First-principles data

Compound & Symmetry & System & Functional & Remark & Result \\
\hline
one Bi atom on suspended single-layer 1H-MoSe$_{2}$ containing one Mo vacancy & - & - & r2SCAN+rVV10 & not checked against measurements; assumes that the spin changes freely; leaving the opening costs more & barrier to pass through the sheet from its deepest site 2.30 eV \\
amorphous HfO2 with 6.7 OH per nm² & - & reaction Ru(tmm)(CO)3 → Ru(tmm)(CO)2* + CO (Ru(tmm)(CO)3 = tricarbonyl(trimethylenemethane)ruthenium) at a full inhibitor layer of acetylacetone (enol) (bound by Hacac + OH* → C5H7O2* + H2O; 3.3 per nm²), less one molecule per cell,, 1.19 nm² cell & rev-vdW-DF2//r2SCAN+rVV10 & not checked against measurements; from a constrained structure, not a true saddle; one patch of a glass that a learned potential made & transition-state energy (relative to the separated reactants) 2.04 eV; activation barrier (from the adsorbed state) 2.46 eV; shift of the transition-state energy by the inhibitor (inhibited less uninhibited surface, each at its best site) 1.15 eV \\
tetragonal rutile stannic oxide & - & Ni$_{Sn}$ defect & DFT (r2SCAN) & - & unpaired electrons (charge 0) 0.0; unpaired electrons (charge -2) 2; local moment on the Ni atom (charge -2, in its PAW sphere) 1.68 μB \\
amorphous In-Ga-Zn oxide (In:Ga:Zn = 10:1:1) & - & O atom (bonded to 3 In and 1 Ga; to 2 In and 1 Ga without the defect; 2.49 Å from the defect) at interstitial H (charge -1; as H on metal; nearest metals Zn at 1.8 Å, In at 2.0 Å, In at 2.1 Å, Zn at 3.2 Å and In at 3.3 Å) & DFT (r2SCAN) & such values missed their lab check; a learned potential made the glass; usually not the lowest form at this charge & quadrupole coupling C_Q of ¹⁷O 2.13 MHz; field-gradient asymmetry η 0.20 \\
the reaction H2O* + O* → 2 OH* on Si-terminated TaSi2(10-12) & - & - & RPBE//rev-vdW-DF2 & the surface itself rearranges & activation barrier from the separately adsorbed reactants 0.22 eV \\
alpha-Si3N4 & P31c & interstitial C & hybrid DFT (HSE06) & a lower state may be missing; a charge may not be stable; the host's gap may be too narrow; this method missed its lab check & transition level above valence band (0/-1) 3.10 eV; transition level below conduction band (0/-1) 3.03 eV; transition level above valence band (-1/-2) 3.12 eV; transition level below conduction band (-1/-2) 3.01 eV \\
Al adatom on Al-terminated L12 Al3Sc(110) & - & non-reconstructed surface, lowest-γ termination & DFT (r2SCAN) & not checked against measurements & effective formation energy (against the bulk, stoichiometric crystal at 300 °C) 0.21 eV \\
bare Mo(110) slab & - & MoO2Cl2 adsorbed on a full inhibitor layer of thiophene (bound by thiophene → C4H4S*; 2.6 per nm²), cell footprint 1.54 nm², gas pressure set to 10 Pa & transition-state theory on optB88-vdW//r2SCAN+rVV10 & not checked against measurements; with estimated vibrations & log10 of the equilibrium fractional coverage by the intact molecule, ignoring reactions (400 °C) -0.1 \\
reaction BC* → B* + C* on Al-terminated γ-TiAl(110) & - & - & RPBE//rev-vdW-DF2 & - & activation barrier from the adsorbed reactant 1.34 eV \\
HI adsorbate on NiSi$_{2}$(111), Si-terminated & - & - & detailed balance with unit sticking on optB88-vdW//rev-vdW-DF2 & the same calculation in rev-vdW-DF2 missed its lab check on binding energies; some starts fell apart, so it may be short-lived & log10 of the desorption rate constant in s⁻¹ (200 °C) 11.5; log10 of the desorption rate constant in s⁻¹ (300 °C) 12.0; log10 of the desorption rate constant in s⁻¹ (400 °C) 12.3 \\
MeOH adsorbed on bare amorphous InGaZnO4 & - & non-dissociative adsorption, θ = 0.86 nm⁻² & HSE06-D3//r2SCAN+rVV10 & not checked against measurements; one small patch, and a learned potential made the glass & adsorption energy (negative if bound) -1.50 eV \\
F on O's site in amorphous In-Ga-Zn oxide (In:Ga:Zn = 1:1:2) & - & charge -1, as a fluoride ion, with two electrons trapped near it, with F bonded to Zn at 2.02 Å, In at 2.20 Å, In at 2.48 Å & DFT (r2SCAN) & a learned potential made the glass; in a larger cell the conduction band may take its electrons & highest harmonic wavenumber of the defect's atoms, with the host held 350 cm-1; Bader charge of that F -0.82 e \\
α-cristobalite SiO$_{2}$(101) surface with 4.9 single silanol groups per nm² & - & N atom (in AlClH2N; bonded to 2 H and Al; accepting an H bond from O) of the adsorbed product of the step O-AlCl2* + NH3 → O-AlCl(NH2)* + HCl (earlier: AlCl3 monomer binds at O-H and loses Cl as HCl), surface coverage 0.61 nm⁻² & HSE06 ΔSCF on r2SCAN+rVV10 geometries & not checked against measurements; the product may have lower forms & core-level N 1s binding-energy shift (relative to N bonded to 3 H in gaseous NH3) -1.26 eV \\
SiO$_{2}$/Si$_{0.75}$Ge$_{0.25}$(110) system with the in-plane lattice parameter fixed to that of Si & - & Si atom (bonded to 3 O at 1.62 to 1.63 Å and 1 Si at 2.55 Å; 1.3 Å from the defect's centre; 5.3 Å into the amorphous SiO2 from the interface) at an O vacancy (charge 0; 5.5 Å into the amorphous SiO2 from the interface) in a stack & PBEsol ΔSCF on HSE06 geometries & atoms' shifts narrowly missed their lab check; one small model of the interface; a final state kept from drawing electrons into an empty level; the frozen core made Si's shifts 12% too large in test molecules & core-level Si 2p binding-energy shift (relative to the same atom without the defect) -0.52 eV; initial-state part of the Si 2p shift (relative to the same atom without the defect) 0.04 eV; final-state (screening) part of the Si 2p shift (relative to the same atom without the defect) -0.56 eV \\
AlHf & Cmcm, #63 & Hf-rich by 0.2 at.% & RPBE + dilute-defect thermodynamics & the same calculation in r2SCAN missed its lab check on diffusion in compounds & effective activation energy at 300 °C of diffusion by the Al interstitial, formation plus migration (along b) 5.06 eV \\
zinc-blende indium(III) arsenide & - & P$_{As}$ defect, defect conc. 1E20/cm³, charge 0 & HSE06 (partly with r2SCAN force constants) + T-matrix and Boltzmann transport & the same calculation in r2SCAN missed its lab check & mean phonon-defect scattering rate from the force-constant change alone (0.5 THz) 0.0013 ns⁻¹; mean phonon-defect scattering rate from the force-constant change alone (1 THz) 0.040 ns⁻¹; mean phonon-defect scattering rate from the force-constant change alone (1.5 THz) 1.0 ns⁻¹; mean phonon-defect scattering rate from the force-constant change alone (2 THz) 5.5 ns⁻¹ \\